Relaxed structures from a DFT study of one S atom on free-standing monolayer 1H-MoS2 with O in place of one S of the upper face

They can include metastable forms, forms that only their symmetry keeps from distorting, and reference structures, such as a clean host or a free molecule. Many lattices were held, and may come from another functional. Learned potentials proposed many of the starting structures, and made any amorphous part.

A sheet (27 Mo, 1 O and 54 S atoms), relaxed in r2SCAN+rVV10:
82
Lattice="14.2902 8.2505 0 -14.2902 8.2505 0 0 0 17" pbc="T T F"
S -14.276 8.246 5.931
S 1.599 2.743 6.084
S -4.772 2.767 6.107
S -1.596 2.755 6.074
S 4.768 2.752 6.119
S -9.524 5.499 6.114
S -6.352 5.507 6.132
S -3.178 5.497 6.13
S 0 5.507 6.112
S 3.176 5.497 6.126
S 6.348 5.5 6.131
S -4.763 8.25 6.138
S -1.591 8.249 6.132
S 1.587 8.25 6.132
S 4.756 8.25 6.134
S 7.923 8.248 6.113
S -11.111 8.261 6.085
S -7.941 8.253 6.129
S 11.113 8.261 6.101
S -6.353 10.995 6.132
S -3.173 11 6.128
S 0.001 10.993 6.121
S 3.17 11.002 6.127
S 6.347 11.001 6.131
S -4.779 13.738 6.101
S -1.567 13.737 6.075
S 1.578 13.746 6.088
Mo -1.5 0.897 7.58
Mo -0.001 3.65 7.644
Mo -11.131 6.427 7.649
Mo -12.761 9.128 7.593
Mo -3.16 14.646 7.633
Mo -0.002 14.743 7.592
Mo -3.168 3.644 7.671
Mo -6.349 3.671 7.686
Mo 3.168 3.651 7.672
Mo 6.349 3.665 7.688
Mo -7.948 6.42 7.686
Mo -4.763 6.413 7.694
Mo -1.586 6.409 7.685
Mo 1.586 6.408 7.684
Mo 4.759 6.413 7.691
Mo 7.947 6.42 7.679
Mo -9.545 9.169 7.674
Mo -6.356 9.166 7.694
Mo -3.173 9.17 7.693
Mo -0.002 9.167 7.689
Mo 3.17 9.171 7.692
Mo 6.349 9.164 7.688
Mo 9.512 9.185 7.656
Mo -4.762 11.923 7.682
Mo -1.574 11.933 7.672
Mo 1.576 11.932 7.674
Mo 4.755 11.923 7.684
O 0.005 0.006 8.68
S -1.548 2.677 9.199
S 1.556 2.682 9.198
S 4.749 2.743 9.24
S -6.359 5.502 9.249
S -3.166 5.474 9.242
S 0 5.467 9.231
S 3.167 5.479 9.242
S 6.359 5.503 9.245
S -1.587 8.244 9.249
S 1.584 8.244 9.248
S 4.76 8.25 9.25
S -11.188 8.256 9.202
S -7.962 8.253 9.245
S 7.956 8.257 9.237
S 11.18 8.26 9.152
S -6.349 11.005 9.248
S -3.162 11.02 9.241
S 0 11.015 9.24
S 3.161 11.019 9.243
S 6.346 11.005 9.244
S 9.536 10.99 9.236
S -4.735 13.765 9.227
S -1.549 13.813 9.198
S 1.541 13.815 9.2
S 4.734 13.766 9.232
S -4.763 8.25 9.253
S 11.215 8.262 11.069

A sheet (27 Mo, 1 O and 54 S atoms), relaxed in r2SCAN+rVV10:
82
Lattice="14.2902 8.2505 0 -14.2902 8.2505 0 0 0 17" pbc="T T F"
S -0.003 0.002 5.921
S -0.002 0 7.831
S -1.605 2.74 7.922
S 1.602 2.74 7.921
S -9.531 5.503 7.946
S -0.001 5.496 7.945
S 9.529 5.502 7.946
S -11.116 8.269 7.921
S 11.114 8.269 7.923
S -1.573 13.742 7.922
S 1.571 13.742 7.922
S -4.771 2.754 7.953
S 4.769 2.753 7.951
S -6.354 5.503 7.96
S -3.18 5.497 7.956
S 3.177 5.498 7.954
S 6.353 5.503 7.957
S -1.59 8.246 7.959
S 1.588 8.247 7.958
S -7.941 8.254 7.956
S -4.764 8.25 7.964
S 4.762 8.251 7.962
S 7.939 8.254 7.956
S -6.349 11.001 7.958
S -3.173 10.999 7.956
S -0.001 10.993 7.952
S 3.171 10.999 7.955
S 6.347 11.002 7.959
Mo 1.559 0.9 9.449
Mo -0.001 14.7 9.45
Mo -1.561 0.9 9.451
Mo -0.001 3.642 9.485
Mo -6.355 3.668 9.518
Mo -3.17 3.655 9.507
Mo 3.168 3.655 9.504
Mo 6.353 3.668 9.516
Mo -11.137 6.43 9.485
Mo -7.949 6.422 9.514
Mo -4.764 6.414 9.521
Mo -1.588 6.407 9.513
Mo 1.586 6.407 9.511
Mo 4.763 6.413 9.518
Mo 7.946 6.421 9.513
Mo 11.135 6.43 9.486
Mo -9.541 9.168 9.505
Mo -6.355 9.169 9.52
Mo -3.173 9.169 9.52
Mo -0.001 9.164 9.516
Mo 3.172 9.169 9.519
Mo 6.353 9.169 9.519
Mo 9.538 9.168 9.507
Mo -4.757 11.922 9.513
Mo -1.582 11.928 9.506
Mo 1.58 11.929 9.506
Mo 4.754 11.922 9.513
O -0.001 -0.001 10.472
S -1.564 2.701 11.049
S 1.563 2.7 11.047
S -11.17 8.255 11.047
S 11.168 8.254 11.049
S -1.558 13.796 11.048
S 1.556 13.797 11.048
S -4.756 2.745 11.07
S 4.754 2.745 11.067
S -9.555 5.516 11.06
S -6.36 5.503 11.077
S -3.171 5.484 11.074
S 0 5.468 11.06
S 3.169 5.484 11.071
S 6.357 5.502 11.075
S 9.552 5.516 11.06
S -1.586 8.242 11.076
S 1.585 8.242 11.075
S 4.762 8.25 11.077
S -7.958 8.255 11.073
S -4.764 8.251 11.079
S 7.954 8.253 11.073
S -6.347 11.006 11.076
S -3.166 11.013 11.073
S -0.001 11.009 11.069
S 3.163 11.013 11.073
S 6.344 11.006 11.076

A sheet (27 Mo, 1 O and 54 S atoms), relaxed in r2SCAN+rVV10:
82
Lattice="14.2902 8.2505 0 -14.2902 8.2505 0 0 0 17" pbc="T T F"
S -1.619 2.783 5.983
S -0.003 16.497 7.71
S 1.578 13.745 7.848
S -1.598 2.745 7.9
S 1.596 2.745 7.854
S -4.77 2.758 7.884
S 4.768 2.752 7.881
S -9.524 5.499 7.874
S -6.352 5.503 7.895
S -3.183 5.497 7.893
S 0.003 5.501 7.88
S 3.175 5.496 7.891
S 6.349 5.502 7.89
S 9.522 5.497 7.874
S -1.591 8.246 7.894
S 4.762 8.249 7.895
S -11.12 8.264 7.851
S -7.943 8.253 7.888
S -4.765 8.252 7.897
S 1.588 8.25 7.892
S 7.943 8.255 7.888
S 11.119 8.26 7.851
S -6.351 10.999 7.892
S -3.173 11.001 7.888
S -0.002 10.995 7.88
S 3.171 11.001 7.886
S 6.347 10.999 7.89
S -1.577 13.746 7.851
Mo 1.522 0.88 9.364
Mo 3.169 3.646 9.437
Mo 0.027 3.663 9.429
Mo 6.349 3.667 9.448
Mo -7.949 6.421 9.446
Mo 1.584 6.413 9.448
Mo 7.946 6.418 9.443
Mo 11.126 6.426 9.413
Mo 12.765 9.099 9.373
Mo -9.544 9.169 9.435
Mo -0.001 9.168 9.449
Mo 9.546 9.171 9.436
Mo -4.758 11.923 9.444
Mo -1.578 11.931 9.435
Mo 1.576 11.931 9.434
Mo 4.755 11.923 9.444
Mo 0.005 14.738 9.361
Mo 3.159 14.675 9.41
Mo -3.199 3.667 9.451
Mo -4.763 6.418 9.456
Mo -1.588 6.407 9.45
Mo 4.761 6.413 9.452
Mo -6.358 9.168 9.453
Mo -3.175 9.172 9.453
Mo 3.173 9.171 9.451
Mo 6.353 9.168 9.45
Mo 7.935 11.914 9.451
O 0.011 16.49 10.462
S -1.559 2.685 10.949
S 1.569 2.678 10.977
S -6.36 5.502 11.009
S -3.173 5.496 11.017
S 0.002 5.484 11.006
S 3.167 5.48 11.004
S 6.356 5.501 11.007
S 9.55 5.514 10.992
S -1.587 8.247 11.008
S 1.586 8.249 11.009
S 11.176 8.248 10.974
S -11.187 8.254 10.963
S -7.962 8.253 11.005
S -4.766 8.255 11.013
S 4.763 8.25 11.01
S 7.959 8.253 11
S -9.536 10.992 11.002
S -6.349 11.006 11.007
S -3.164 11.018 11.004
S -0.001 11.015 11
S 3.161 11.018 11.002
S 6.342 11.004 11.007
S 9.523 10.989 11.013
S -1.547 13.811 10.963
S 1.548 13.808 10.964
S 4.735 13.766 10.992

A sheet (27 Mo, 1 O and 54 S atoms), relaxed in r2SCAN+rVV10:
82
Lattice="14.2902 8.2505 0 -14.2902 8.2505 0 0 0 17" pbc="T T F"
S -1.572 12.678 6.342
S -1.601 14.56 6.921
S 0.08 0.214 7.227
S 9.485 5.518 7.345
S 1.601 13.772 7.319
S -9.506 5.513 7.449
S -11.096 8.311 7.425
S 11.046 8.465 7.374
S -3.279 10.804 7.382
S 0.103 10.798 7.377
S -6.39 10.98 7.441
S 3.208 10.985 7.436
S -4.787 2.821 7.506
S -1.599 2.832 7.46
S 1.617 2.819 7.466
S 4.76 2.772 7.483
S -6.358 5.51 7.521
S -3.185 5.508 7.538
S 0.004 5.519 7.521
S 3.182 5.509 7.513
S 6.329 5.515 7.464
S -4.795 8.196 7.505
S -1.591 8.185 7.508
S 1.618 8.198 7.498
S -7.946 8.258 7.487
S 4.767 8.258 7.495
S 7.924 8.301 7.467
S 6.356 11.019 7.497
Mo -1.582 11.779 8.746
Mo 11.095 6.535 8.801
Mo 0.034 14.857 8.757
Mo -1.523 0.943 8.91
Mo 1.552 0.946 8.947
Mo -11.142 6.443 8.945
Mo -4.749 11.923 8.916
Mo 1.564 11.936 8.906
Mo 0.01 3.675 9.048
Mo 6.358 3.681 9.026
Mo 7.951 6.432 8.979
Mo -3.201 9.118 9.047
Mo 0.024 9.114 9.043
Mo -9.538 9.186 9.033
Mo -6.362 9.17 9.045
Mo 3.176 9.176 9.044
Mo 9.522 9.224 9.03
Mo 4.745 11.938 9.023
Mo -6.372 3.688 9.081
Mo -3.179 3.674 9.077
Mo 3.188 3.675 9.063
Mo -7.961 6.434 9.053
Mo -4.782 6.409 9.098
Mo -1.588 6.401 9.097
Mo 1.603 6.406 9.087
Mo 4.773 6.428 9.058
Mo 6.348 9.184 9.051
O -0.001 0.028 9.969
S -1.553 13.758 10.163
S 1.473 13.836 10.423
S -11.19 8.248 10.537
S 11.197 8.244 10.483
S -3.13 11.054 10.465
S -0.039 11.052 10.46
S 3.108 11.061 10.546
S -4.673 13.786 10.45
S -1.555 2.679 10.576
S 1.576 2.704 10.592
S -4.771 2.755 10.634
S -6.396 5.514 10.644
S 0.011 5.477 10.645
S 3.203 5.496 10.637
S 6.399 5.516 10.581
S 7.961 8.241 10.58
S -7.965 8.272 10.608
S -4.787 8.264 10.634
S -1.587 8.259 10.632
S 1.606 8.259 10.63
S 4.765 8.27 10.614
S -9.505 11.006 10.605
S -6.297 11.048 10.551
S 6.31 11.016 10.614
S 4.689 13.782 10.565
S -3.18 5.487 10.658

A sheet (27 Mo, 1 O and 54 S atoms), relaxed in r2SCAN+rVV10:
82
Lattice="14.2902 8.2505 0 -14.2902 8.2505 0 0 0 17" pbc="T T F"
S -0.659 14.258 6.326
S -2.283 13.339 6.966
S 0.143 0.214 7.195
S 11.098 8.29 7.33
S 1.826 13.769 7.348
S -1.584 2.796 7.405
S 9.33 5.469 7.417
S -3.294 10.843 7.432
S 0.012 10.966 7.365
S 3.225 10.989 7.445
S -4.772 2.776 7.467
S 1.651 2.809 7.461
S 4.778 2.764 7.542
S -9.441 5.512 7.494
S -6.338 5.504 7.535
S -3.18 5.506 7.505
S 0.01 5.517 7.481
S 3.186 5.508 7.525
S 6.302 5.492 7.529
S -4.797 8.211 7.538
S -1.606 8.222 7.486
S 1.606 8.236 7.475
S 4.77 8.245 7.511
S -11.036 8.308 7.474
S 7.91 8.254 7.48
S -6.404 10.967 7.525
S 6.366 11.004 7.502
S -7.927 8.254 7.553
Mo 0.147 14.821 8.665
Mo -1.501 0.88 8.833
Mo 11.032 6.41 8.819
Mo -1.645 11.851 8.848
Mo 1.586 11.951 8.913
Mo 1.573 0.94 8.951
Mo -3.157 3.645 9.023
Mo 0.015 3.659 9.007
Mo -11.053 6.444 9.014
Mo 0.004 9.176 8.996
Mo 3.174 9.182 9.039
Mo 9.556 9.168 8.981
Mo -4.789 11.904 9.018
Mo 4.774 11.928 9.047
Mo -6.339 3.659 9.069
Mo 3.182 3.678 9.087
Mo 6.343 3.674 9.107
Mo -7.916 6.416 9.104
Mo -4.753 6.394 9.099
Mo -1.578 6.404 9.055
Mo 1.586 6.422 9.061
Mo 4.751 6.429 9.095
Mo 7.903 6.423 9.055
Mo -3.193 9.128 9.067
Mo -9.52 9.186 9.1
Mo -6.354 9.157 9.113
Mo 6.356 9.176 9.062
O 0.013 16.484 9.907
S -1.487 13.84 10.168
S 11.223 8.199 10.432
S 1.508 13.836 10.424
S -1.545 2.624 10.509
S -3.142 11.035 10.545
S -0.031 11.071 10.473
S -4.707 13.777 10.53
S 1.552 2.703 10.588
S -3.14 5.452 10.622
S 0.002 5.467 10.603
S 3.154 5.514 10.648
S -11.186 8.261 10.593
S -1.554 8.258 10.599
S 1.571 8.285 10.592
S 4.753 8.286 10.627
S 7.989 8.271 10.591
S -6.326 11.019 10.643
S 6.348 11.004 10.623
S 9.569 10.958 10.586
S 3.116 11.054 10.554
S 4.751 13.752 10.625
S 4.754 2.761 10.668
S -6.333 5.471 10.658
S 6.351 5.523 10.655
S -7.946 8.25 10.674
S -4.749 8.233 10.663

A sheet (27 Mo, 1 O and 54 S atoms), relaxed in r2SCAN+rVV10:
82
Lattice="14.2902 8.2505 0 -14.2902 8.2505 0 0 0 17" pbc="T T F"
S -0.001 0 6.237
S -4.769 2.752 6.341
S -1.602 2.751 6.299
S 1.599 2.751 6.298
S 4.766 2.752 6.339
S -9.528 5.5 6.338
S -3.179 5.5 6.348
S -0.002 5.5 6.337
S 3.177 5.501 6.345
S 6.351 5.503 6.349
S 9.526 5.5 6.337
S -11.108 8.26 6.298
S -7.938 8.251 6.346
S 7.936 8.253 6.346
S 11.106 8.261 6.3
S -3.176 10.998 6.347
S -0.001 10.996 6.341
S 3.174 10.998 6.346
S -1.583 13.739 6.3
S 1.581 13.739 6.3
S -6.354 5.502 6.351
S -4.764 8.25 6.357
S -1.59 8.248 6.351
S 1.588 8.248 6.351
S 4.762 8.251 6.355
S -6.35 11 6.351
S 6.347 11 6.351
Mo -1.567 0.904 7.819
Mo 1.565 0.904 7.818
Mo -0.001 14.693 7.819
Mo -0.001 3.638 7.87
Mo -6.353 3.667 7.907
Mo -3.167 3.655 7.893
Mo 3.165 3.656 7.891
Mo 6.35 3.667 7.906
Mo -11.141 6.431 7.871
Mo -7.948 6.42 7.905
Mo -4.765 6.413 7.913
Mo -1.588 6.408 7.905
Mo 1.586 6.408 7.904
Mo 4.762 6.413 7.91
Mo 7.945 6.42 7.905
Mo 11.138 6.431 7.871
Mo -9.542 9.164 7.891
Mo -6.356 9.168 7.912
Mo -3.174 9.169 7.912
Mo -0.001 9.166 7.907
Mo 3.172 9.168 7.911
Mo 6.353 9.169 7.911
Mo 9.54 9.164 7.893
Mo -4.758 11.922 7.905
Mo -1.584 11.931 7.893
Mo 1.583 11.931 7.893
Mo 4.755 11.921 7.905
O 0 0.001 9.05
S -1.564 2.686 9.425
S 1.563 2.686 9.424
S -11.183 8.262 9.424
S 11.181 8.262 9.425
S -1.545 13.804 9.425
S 1.544 13.804 9.425
S -4.752 2.743 9.458
S 4.75 2.743 9.456
S -9.56 5.518 9.451
S -6.36 5.5 9.468
S -3.17 5.482 9.464
S -0.001 5.463 9.451
S 3.168 5.482 9.462
S 6.357 5.5 9.466
S 9.557 5.519 9.451
S -4.765 8.25 9.471
S -1.585 8.244 9.468
S 1.584 8.244 9.467
S 4.762 8.25 9.47
S -7.959 8.253 9.463
S 7.956 8.253 9.463
S -6.35 11.007 9.467
S -3.165 11.015 9.464
S -0.001 11.014 9.458
S 3.163 11.014 9.463
S 6.346 11.006 9.467
S 0.005 0.004 10.763

A sheet (27 Mo, 1 O and 54 S atoms), relaxed in r2SCAN+rVV10:
82
Lattice="14.2902 8.2505 0 -14.2902 8.2505 0 0 0 17" pbc="T T F"
S -4.781 2.76 6.597
S 4.745 2.763 6.641
S -9.534 5.504 6.595
S -6.356 5.518 6.583
S -3.18 5.529 6.604
S 3.153 5.471 6.645
S 6.344 5.499 6.626
S 1.565 8.23 6.624
S 4.739 8.226 6.604
S 7.911 8.239 6.604
S -7.934 8.271 6.599
S -4.756 8.283 6.603
S -1.59 8.255 6.625
S -6.346 11.029 6.624
S -3.163 11.034 6.644
S -0.021 11.009 6.641
S 3.161 10.985 6.599
S 6.333 10.995 6.583
S 1.572 2.693 6.709
S -1.604 2.755 6.68
S -0.006 5.467 6.656
S 9.552 5.521 6.656
S -11.129 8.269 6.654
S 11.102 8.261 6.68
S -1.547 13.792 6.709
S 1.564 13.753 6.653
S -0.058 0.033 6.856
Mo -6.376 3.681 8.142
Mo -7.937 6.426 8.148
Mo 4.757 11.91 8.148
Mo -3.22 3.717 8.175
Mo 3.162 3.658 8.227
Mo 6.348 3.674 8.189
Mo -11.095 6.405 8.184
Mo -4.776 6.443 8.153
Mo -1.6 6.425 8.187
Mo 1.576 6.409 8.201
Mo 4.749 6.408 8.184
Mo 7.925 6.423 8.188
Mo -9.498 9.169 8.187
Mo -6.346 9.183 8.166
Mo -3.175 9.183 8.183
Mo -0.008 9.166 8.188
Mo 3.164 9.153 8.166
Mo 6.322 9.164 8.154
Mo 9.46 9.18 8.175
Mo -4.763 11.93 8.201
Mo -1.587 11.932 8.226
Mo 1.601 11.891 8.186
Mo -1.724 0.995 8.322
Mo -0.021 3.659 8.256
Mo 11.11 6.438 8.256
Mo -12.639 9.117 8.291
Mo 0.075 14.637 8.291
S -4.821 2.783 9.722
S -9.5 5.485 9.719
S -6.362 5.51 9.705
S -3.214 5.543 9.735
S 6.34 5.505 9.747
O -13.644 7.876 9.71
S -7.909 8.244 9.726
S 4.749 8.249 9.728
S -4.77 8.263 9.727
S -1.598 8.257 9.746
S 1.584 8.252 9.744
S 7.882 8.262 9.735
S -6.355 11.001 9.744
S 3.196 10.976 9.727
S 6.337 11.004 9.706
S 1.579 2.728 9.808
S -1.689 2.876 9.795
S -0.016 5.523 9.773
S 3.17 5.505 9.764
S 9.499 5.501 9.773
S -11 8.221 9.775
S 10.955 8.274 9.795
S -9.512 10.998 9.759
S -3.183 11.002 9.763
S 0.009 10.988 9.759
S 1.67 13.665 9.775
S -1.573 13.767 9.808
S -0.643 0.37 10.417

A sheet (27 Mo, 1 O and 54 S atoms), relaxed in r2SCAN+rVV10:
82
Lattice="14.2902 8.2505 0 -14.2902 8.2505 0 0 0 17" pbc="T T F"
S -0.002 15.448 6.291
S 0.001 0.833 6.862
S -1.678 2.93 7.422
S 1.677 2.93 7.422
S -11.087 8.291 7.365
S 11.085 8.291 7.364
S -1.663 13.559 7.39
S 1.661 13.56 7.39
S -4.789 2.8 7.506
S 4.786 2.8 7.507
S -9.492 5.483 7.466
S -6.345 5.521 7.54
S 6.342 5.521 7.54
S 9.49 5.483 7.465
S -0.001 5.583 7.533
S -7.923 8.269 7.505
S 7.92 8.269 7.506
S -0.001 10.934 7.548
S -6.353 11.007 7.535
S -3.197 10.954 7.541
S 3.194 10.954 7.541
S 6.35 11.007 7.535
S -3.195 5.564 7.556
S 3.193 5.564 7.556
S -4.768 8.262 7.57
S -1.595 8.261 7.587
S 1.593 8.261 7.588
S 4.765 8.262 7.57
Mo -0.001 14.602 8.728
Mo -1.556 0.983 8.803
Mo 1.555 0.985 8.804
Mo -3.146 14.682 8.925
Mo 3.143 14.682 8.925
Mo -0.001 3.697 9.007
Mo -9.552 9.184 9.016
Mo 9.551 9.184 9.016
Mo -6.36 3.683 9.092
Mo -3.197 3.705 9.076
Mo 3.195 3.705 9.076
Mo 6.358 3.684 9.092
Mo -7.959 6.436 9.065
Mo -4.782 6.436 9.127
Mo -1.597 6.431 9.131
Mo 1.594 6.431 9.132
Mo 4.779 6.436 9.128
Mo 7.957 6.435 9.065
Mo -6.369 9.183 9.104
Mo -3.189 9.17 9.142
Mo -0.001 9.16 9.149
Mo 3.188 9.17 9.142
Mo 6.365 9.184 9.104
Mo -4.76 11.93 9.081
Mo -1.599 11.887 9.076
Mo 1.598 11.888 9.077
Mo 4.756 11.928 9.081
O -0.001 16.476 9.65
S -1.552 2.668 10.524
S 1.55 2.669 10.524
S -11.255 8.274 10.472
S 11.254 8.273 10.472
S -1.509 13.86 10.471
S 1.507 13.86 10.472
S -9.609 5.56 10.577
S 9.606 5.56 10.577
S -8.005 8.267 10.622
S 8.003 8.267 10.621
S -9.537 10.983 10.623
S 9.535 10.983 10.623
S -6.395 5.515 10.657
S -3.188 5.495 10.682
S -0.001 5.458 10.651
S 3.186 5.495 10.682
S 6.393 5.515 10.657
S -4.8 8.266 10.69
S -1.599 8.251 10.709
S 1.597 8.251 10.708
S 4.798 8.266 10.691
S -6.348 11.026 10.655
S -3.182 11.036 10.67
S -0.001 11.031 10.672
S 3.18 11.036 10.671
S 6.345 11.026 10.655
